Computed values

When wurtzite aluminum nitride is calculated with r2SCAN + 3- and 4-phonon and isotope scattering (remark: not checked against measurements), the average scattering rate τ⁻¹ of 2 THz phonons at 300 K is 3.3 ns⁻¹, the average scattering rate τ⁻¹ of 3 THz phonons at 300 K is 7.0 ns⁻¹, the average scattering rate τ⁻¹ of 4 THz phonons at 300 K is 13 ns⁻¹, the average scattering rate τ⁻¹ of 6 THz phonons at 300 K is 32 ns⁻¹, the average scattering rate τ⁻¹ of 8 THz phonons at 300 K is 63 ns⁻¹ and the average scattering rate τ⁻¹ of 12 THz phonons at 300 K is 150 ns⁻¹.